Simulation summary

VCoSi (F-43m), at 300 K by r2SCAN → lattice thermal conductivity (kL) 60 W m⁻¹ K⁻¹, κL (isotopically pure) 61 W m⁻¹ K⁻¹, lattice thermal conductivity κL for 100 nm grains 33 W m⁻¹ K⁻¹, lattice thermal diffusivity (D_lat) 22 mm²/s, volumetric heat capacity at constant volume 2.69 MJ/(m³ K), heat-capacity-weighted anharmonic phonon linewidth as a percentage of frequency 0.25
In2 Ir1 (No. 70) by PBEsol+SOC → electron-phonon resistivity at 300 K 53 micro-ohm cm
CdZnSi2P4 (I-4), at 600 K by r2SCAN → lattice thermal conductivity (kL) 6.8 W m⁻¹ K⁻¹, κL (isotopically pure) 6.9 W m⁻¹ K⁻¹, lattice thermal conductivity κL for 100 nm grains 2.9 W m⁻¹ K⁻¹, lattice thermal diffusivity (D_lat) 3.5 mm²/s, volumetric heat capacity at constant volume 1.97 MJ/(m³ K), heat-capacity-weighted anharmonic phonon linewidth as a percentage of frequency 1.7
Ag1 Ga1 Mg1 Se3 (No. 8), holes by HSE06+SOC → maximum PF/τ at 300 K 13 ×10¹⁰ W/(m K² s), maximum PF/τ at 600 K 26 ×10¹⁰ W/(m K² s), maximum PF/τ at 900 K 36 ×10¹⁰ W/(m K² s)
F3 Y1 (No. 63), for T = 600 K by r2SCAN → size of cubic forces relative to harmonic forces in per cent for classical thermal motion 22, Γ_4ph as a percentage of Γ_total for heat-carrying phonons 9, wave-like tunneling share of κL in percent 17
F8 Mn1 Zn3 (No. 8) by r²SCAN+U → specific isochoric heat capacity cv at T = 298 K 0.647 J/g·K
Tl2B2Se7 (C2/c) by r²SCAN+rVV10 → vib. free energy (50 K) 37 meV atom⁻¹, vib. free energy (100 K) 30 meV atom⁻¹, vib. free energy (200 K) 5 meV atom⁻¹, vib. free energy (298 K) -30 meV atom⁻¹, vib. free energy (600 K) -178 meV atom⁻¹, vib. free energy (1000 K) -432 meV atom⁻¹
Ba1 Mo1 O6 Pd1 (No. 149) by r2SCAN → average phonon frequency of the Ba atoms 87 1/cm, average phonon frequency of the Pd atoms 250 1/cm, average phonon frequency of the Mo atoms 238 1/cm, average phonon frequency of the O atoms 429 1/cm
Ba1 S3 Sr2 (No. 71) by r²SCAN+rVV10 → specific isochoric heat capacity cv at T = 298 K 0.348 J/g·K
Ti3Ni4Sb4 (I-42m) by r2SCAN → dimensionless Fröhlich coupling strength for electrons 0.244, binding energy of the electron polaron 8.5 meV, polaron effective mass m*p (electron) 1.4 m₀, hole–LO-phonon Fröhlich coupling αh 0.212, hole-polaron binding energy Eb 7.4 meV, hole polaron effective mass 0.93 m₀
Ba1 O12 Sr2 Y6 (No. 174) by r2SCAN → ε(0) 22
Cd4 Mg1 S5 (No. 82) by r²SCAN and r²SCAN+rVV10 (remark: signs depend on the cell's orientation) → ionic contribution to the electro-optic coefficient r41 -0.74 pm/V, ionic contribution to the electro-optic coefficient r63 -0.70 pm/V, ionic contribution to the electro-optic coefficient r51 -0.55 pm/V, ionic contribution to the electro-optic coefficient r13 -0.53 pm/V
Ag1 Ge1 S3 Sc1 (No. 63) by r2SCAN (remark: has imaginary modes; without LO-TO splitting) → highest-frequency Γ mode without LO–TO splitting 351 1/cm
RbHoS2 (R-3m), holes by r²SCAN+SOC → maximum PF/τ at 300 K 7.8 ×10¹⁰ W/(m K² s), maximum PF/τ at 600 K 20 ×10¹⁰ W/(m K² s), maximum PF/τ at 900 K 39 ×10¹⁰ W/(m K² s)
Cd1 S5 Zn4 (No. 156), n-type carriers by r²SCAN+SOC → absolute Seebeck coefficient S(T = 900 K) at doping level N = 1e+18 cm⁻³ -432 uV/K, absolute Seebeck coefficient S(T = 900 K) at doping level N = 1e+19 cm⁻³ -237 uV/K, absolute Seebeck coefficient S(T = 900 K) at doping level N = 1e+20 cm⁻³ -72 uV/K
Li3CuO3 (P42/mnm) by r2SCAN → high-frequency dielectric constant 4.51, ionic contribution to the dielectric constant 9.25, index of refraction (n) 2.12, birefringence 0.569, reflectance R (hν < Eg) 0.129, electronic polarizability 8.59 Å³ per formula unit
Ca5Sb2Te2 (Cmce) by r²SCAN+rVV10 → root mean square displacement (RMSD) of Te along the crystallographic a axis at 298 K 0.090 angstrom, √⟨u_b²⟩ of Te at 298 K 0.123 angstrom, root mean square atomic displacement (Te, ∥ c, 298 K) 0.128 angstrom
Bi1 Ca2 Mg1 Sb1 (No. 36) by r²SCAN+SOC (remark: The undoped crystal's own electrons and holes change the coefficient by 10 μV/K or more up to 10¹⁹ per cm³ at 600 K and up to 10¹⁹ at 900 K, and the second set's often at heavier doping and lower temperature too. Those values hang on the gap, and on giving electrons and holes the same relaxation time. r2SCAN usually makes a gap too narrow. HSE06 gives these bands a gap of 0.35 eV) → intrinsic Scc(300 K) 405 uV/K, intrinsic Scc(600 K) 231 uV/K, intrinsic Scc(900 K) 169 uV/K
Ga1 Pd2 Sb1 Zr2 (No. 122) by r2SCAN → high-frequency dielectric constant 18.9, ionic contribution to the dielectric constant 4.01, index of refraction (n) 4.35, birefringence 0.007, reflectance R (hν < Eg) 0.392, electronic polarizability 25.1 Å³ per formula unit
Nb1 P1 Se1 (No. 71) by r2SCAN → superconducting gap Δ 0.091 meV, relative spread of the superconducting gap 120 %, London magnetic penetration depth 79 nm, SC coherence length (ξ) 680 nm, phonon-enhanced Sommerfeld coefficient 3.3 mJ/(K² mol of formula units), electronic density of states N(EF) for both spin directions 0.33 per eV per atom
K4BeP2 (R-3m), holes by HSE06+SOC → absolute Seebeck coefficient S(T = 600 K) at doping level N = 1e+18 cm⁻³ 817 uV/K, absolute Seebeck coefficient S(T = 600 K) at doping level N = 1e+19 cm⁻³ 619 uV/K, absolute Seebeck coefficient S(T = 600 K) at doping level N = 1e+20 cm⁻³ 420 uV/K, absolute Seebeck coefficient S(T = 600 K) at doping level N = 1e+21 cm⁻³ 219 uV/K
Ag1 B2 O6 Sr2 (No. 12), for T = 300 K by r2SCAN → single-grain lattice thermal conductivity κl (a axis, 100 nm grain) 1.1 W m⁻¹ K⁻¹, κL ∥ b (within one 100 nm grain) 2.8 W m⁻¹ K⁻¹, c-axis lattice thermal conductivity of a single 100 nm grain 2.4 W m⁻¹ K⁻¹
Ba4 Bi2 O1 (No. 107) by r²SCAN+SOC (remark: The undoped crystal's own electrons and holes change the coefficient by 10 μV/K or more up to 10¹⁸ per cm³ at 600 K and up to 10¹⁹ at 900 K, and the second set's often at heavier doping and lower temperature too. Those values hang on the gap, and on giving electrons and holes the same relaxation time. r2SCAN usually makes a gap too narrow. HSE06 gives these bands a gap of 0.49 eV) → 300 K intrinsic carrier concentration 2.6e+15 cm⁻³, 600 K intrinsic carrier concentration 3.3e+17 cm⁻³, 900 K intrinsic carrier concentration 2.6e+18 cm⁻³
Au1 Hf1 (No. 129) by r2SCAN → average phonon frequency of the Hf atoms 125 1/cm, average phonon frequency of the Au atoms 94 1/cm
Co1 Mn2 O4 Si1 (No. 8) by HSE06 → high-frequency dielectric constant 5.01, index of refraction (n) 2.24, birefringence 0.170, reflectance R (hν < Eg) 0.146, electronic polarizability 13.3 Å³ per formula unit
In2 S1 Te2 (No. 44) by r²SCAN+rVV10 → energy above the convex hull 45 meV atom⁻¹, crystal binding energy relative to isolated atoms 3.17 eV/atom, mass density 5.25 g/cm³, DFT+SOC formation energy -0.489 eV/atom
O3 V1 Zn1 (No. 63) by HSE06 → high-frequency dielectric constant 3.46, index of refraction (n) 1.86, birefringence 0.090, reflectance R (hν < Eg) 0.090, electronic polarizability 7.49 Å³ per formula unit
YZnSn (P63/mmc) by r2SCAN → electron-phonon resistivity at 300 K 32 micro-ohm cm
Ba3 P1 Sb2 (No. 189), holes by HSE06+SOC → maximum PF/τ at 300 K 3.2 ×10¹⁰ W/(m K² s), maximum PF/τ at 600 K 7.8 ×10¹⁰ W/(m K² s), maximum PF/τ at 900 K 11 ×10¹⁰ W/(m K² s)
Ir (No. 194) by PBEsol+SOC → relative increase in electrical resistivity with temperature at 300 K 0.36 % per K, volume resistivity at 77 K 1.4 micro-ohm cm, ρ_wire (8 nm, 300 K, best of three axes) 13 micro-ohm cm, electronic mean free path λ at T = 300 K weighted by contribution to the current 5.5 nm, τ_Drude (300 K) 8.4 fs, electron thermal conductivity ke at 300 K (WF law) 78 W m⁻¹ K⁻¹
chalcopyrite BeSnAs2 (I-42d) by r2SCAN → formation enthalpy -0.3 eV/atom
Ag1 Au1 F6 (No. 148), n-type carriers by r²SCAN+SOC (remark: The undoped crystal's own electrons and holes change the coefficient by 10 μV/K or more up to 10¹⁸ per cm³ at 600 K and up to 10¹⁹ at 900 K, and the second set's often at heavier doping and lower temperature too. Those values, of which some even have their sign reversed, hang on the gap, and on giving electrons and holes the same relaxation time. r2SCAN usually makes a gap too narrow. HSE06 gives these bands a gap of 1.39 eV) → maximum PF/τ at 300 K 26 ×10¹⁰ W/(m K² s), maximum PF/τ at 600 K 65 ×10¹⁰ W/(m K² s), maximum PF/τ at 900 K 89 ×10¹⁰ W/(m K² s)